DFT results

Zr2FePtBi2 [I-42d, #122] by r²SCAN -> ion-clamped dielectric constant 20.5, ionic dielectric constant 11.7, real part of the refractive index 4.53, refractive index anisotropy (Δn) 0.043, reflectance R (hν < Eg) 0.408, electronic polarizability 26.5 Å³ per formula unit
Rb6HgS4 [P63mc] by HSE06 -> ion-clamped dielectric constant 3.53, real part of the refractive index 1.88, refractive index anisotropy (Δn) 0.016, reflectance R (hν < Eg) 0.093, electronic polarizability 39.8 Å³ per formula unit
TlHoTe2 [R-3m] by HSE06 -> ion-clamped dielectric constant 8.70, real part of the refractive index 2.95, refractive index anisotropy (Δn) 0.109, reflectance R (hν < Eg) 0.244, electronic polarizability 23.1 Å³ per formula unit
MgSbF6 [R-3, #148] by r²SCAN and HSE06 -> ion-clamped dielectric constant 2.46, ionic dielectric constant 3.76, real part of the refractive index 1.57, refractive index anisotropy (Δn) 0.025, reflectance R (hν < Eg) 0.049, electronic polarizability 8.68 Å³ per formula unit
BaYAgF6 [P-31c, #163] by HSE06 -> ion-clamped dielectric constant 2.10, real part of the refractive index 1.45, refractive index anisotropy (Δn) 0.029, reflectance R (hν < Eg) 0.034, electronic polarizability 11.2 Å³ per formula unit
BaDy2PdO5 [P4/mbm] by r²SCAN -> ion-clamped dielectric constant 5.10, ionic dielectric constant 17.6, real part of the refractive index 2.26, refractive index anisotropy (Δn) 0.133, reflectance R (hν < Eg) 0.149, electronic polarizability 17.1 Å³ per formula unit
CaCuF4 [I4/mcm, #140] by PBEsol+U -> ion-clamped dielectric constant 2.55, ionic dielectric constant 4.97, real part of the refractive index 1.60, refractive index anisotropy (Δn) 0.040, reflectance R (hν < Eg) 0.053, electronic polarizability 6.04 Å³ per formula unit
BaSr2Te3 [Immm, #71] by r²SCAN and r²SCAN+rVV10 -> ion-clamped dielectric constant 5.38, ionic dielectric constant 5.35, real part of the refractive index 2.32, refractive index anisotropy (Δn) 0.003, reflectance R (hν < Eg) 0.158, electronic polarizability 33.3 Å³ per formula unit